Simulation summary

Task: estimate the PBE+D3 result for a neutral nitrogen vacancy (site 1 of 6) in In$_{5}$GaN$_{6}$ (space group P3m1, no. 156) (36-atom cell, chemical potentials of the pure elements) (remark: doubtful: it includes the strain energy of another functional's geometry).
Answer: formation enthalpy 1.67 eV

Q: What does DFT (LDA) give for a neutral selenium vacancy (next to 3 Mo) in ordered W$_{0.5}$Mo$_{0.5}$Se$_{2}$ (space group P-6m2, no. 187) (24-atom cell, chemical potentials of the pure elements) (remark: doubtful: it includes the strain energy of another functional's geometry)?
A: The formation enthalpy is 3.23 eV.

Q: What does DFT (LDA) give for a neutral aluminum vacancy in NiAl$_{2}$ (space group P-3m1, no. 164) (Ni-rich environment, 27 atoms per supercell) (remark: doubtful: it includes the strain energy of another functional's geometry)?
A: The formation enthalpy is 1.39 eV.

Task: estimate the PBE+D3(BJ) result for a neutral hydrogen interstitial defect in SrAu$_{2}$Se$_{4}$ (space group I4$_{1}$/a, no. 88) (28-atom cell, chemical potentials of the pure elements) (remark: doubtful: it includes the strain energy of another functional's geometry).
Answer: formation enthalpy 0.69 eV

Task: estimate the DFT-PBE result for a neutral oxygen vacancy (site 2 of 2) in LaAlO$_{3}$ (space group I4/mcm, no. 140) (40-atom cell, chemical potentials of the pure elements).
Answer: formation enthalpy 6.14 eV

Q: What does DFT-PBEsol give for a neutral titanium vacancy in B27 TiSi (Ti-rich environment, 32 atoms per supercell) (remark: doubtful: it includes the strain energy of another functional's geometry)?
A: The formation enthalpy is 3.60 eV.

Q: What does DFT-PBE give for a neutral Nb vacancy in TaNbC (space group P3m1) (27-atom cell, from the pure elements)?
A: The formation enthalpy is 4.79 eV.

Task: estimate the rSCAN result for a neutral gallium self-interstitial in In$_{5}$GaP$_{6}$ (space group P3m1, no. 156) (36-atom cell, chemical potentials of the pure elements) (remark: doubtful: it includes the strain energy of another functional's geometry).
Answer: formation enthalpy 2.57 eV

Q: What does DFT-r2SCAN give for a neutral Sb vacancy in In2GaAs2Sb (space group P3m1) (24-atom cell, from the pure elements) (remark: doubtful: it includes the strain energy of another functional's geometry)?
A: The formation enthalpy is 2.05 eV.

Task: estimate the PET-OMat-S (machine-learned potential) result for a neutral K-on-Rb antisite in RbKH2 (space group R-3m) (28-atom cell, from the pure elements).
Answer: formation enthalpy -0.07 eV

Task: estimate the PET-OMat-S+D3(BJ) (machine-learned potential) result for a neutral antimony vacancy in Sb$_{2}$Te$_{3}$ (space group R-3m, no. 166) ((0001) biaxial strain ε = -1%, 35-atom cell, Sb-rich limit).
Answer: formation enthalpy 1.09 eV

Q: What does PET-MAD-S 1.6 (machine-learned potential) give for a neutral W-on-Nb antisite in NbW2Mo2C5 (space group P3m1) (40-atom cell, from the pure elements)?
A: The formation enthalpy is 0.45 eV.

Q: What does revTPSS give for a neutral tin vacancy (site 1 of 2) in Sn$_{5}$SiGe$_{6}$ (space group P31m, no. 157) (36-atom cell, chemical potentials of the pure elements) (remark: doubtful: it includes the strain energy of another functional's geometry)?
A: The formation enthalpy is 2.04 eV.

Q: What does DFT-PBE give for a neutral sulfur vacancy (site 1 of 2) in WSSe (space group P-6m2, no. 187) (48-atom cell, chemical potentials of the pure elements) (remark: doubtful: it includes the strain energy of another functional's geometry)?
A: The formation enthalpy is 3.08 eV.

Q: What does MACE-MPA-0 (machine-learned potential) give for a neutral nitrogen vacancy (next to 1 Hf and 5 Zr) in ordered Hf$_{0.25}$Zr$_{0.75}$N (space group P-1, no. 2) (32-atom cell, chemical potentials of the pure elements)?
A: The formation enthalpy is 3.05 eV.

Q: What does DFT-PBEsol give for a neutral Si vacancy in inverse Heusler Mn2RuSi (space group F-43m) (32-atom cell, from the pure elements) (remark: doubtful)?
A: The formation enthalpy is 4.44 eV.

Task: estimate the PET-OMAD-S (machine-learned potential) result for neutral antisite sulfur on the selenium sublattice in Pt$_{3}$SeS$_{5}$ (space group P3m1, no. 156) (36-atom cell, chemical potentials of the pure elements) (remark: doubtful: it includes the strain energy of another functional's geometry).
Answer: formation enthalpy -0.11 eV

Q: What does SevenNet-l3i5+D3(BJ) (machine-learned potential) give for a neutral carbon vacancy in SiC (space group I-4m2, no. 119) ((001) biaxial strain ε = +1%, 32-atom cell, Si-rich limit)?
A: The formation enthalpy is 2.15 eV.

Task: estimate the DFT-PBEsol result for a neutral Pt vacancy in FeCo6Pt (space group P4/mmm) (32-atom cell, from the pure elements).
Answer: formation enthalpy 2.37 eV

Task: estimate the MACE-MPA-0 (machine-learned potential) result for a neutral Na vacancy in NaIn2 (space group P6/mmm) (36-atom cell, Na-rich).
Answer: formation enthalpy 0.74 eV

Task: estimate the RPBE result for neutral antisite germanium on the silicon sublattice in ordered Si$_{0.5}$Ge$_{0.5}$ (space group Imm2, no. 44) (Ge-rich environment, 32 atoms per supercell) (remark: doubtful: it includes the strain energy of another functional's geometry).
Answer: formation enthalpy 0.32 eV

Q: What does DFT-PBE give for a neutral O vacancy (next to 6 Li and 1 Ti) in Li8TiO6 (space group P63cm) (30-atom cell, from the pure elements) (remark: doubtful: it includes the strain energy of another functional's geometry)?
A: The formation enthalpy is 6.13 eV.

Task: estimate the DFT-r2SCAN result for a neutral Te-on-Hg antisite (site 1 of 2) in ZnCd2Hg3S3Te3 (space group Cm) (36-atom cell, from the pure elements).
Answer: formation enthalpy 1.82 eV

Task: estimate the PET-OMAD-S (machine-learned potential) result for a neutral magnesium self-interstitial in Mg$_{3}$Sn (space group P6$_{3}$/mmc, no. 194) (Sn-rich environment, 24 atoms per supercell).
Answer: formation enthalpy 1.79 eV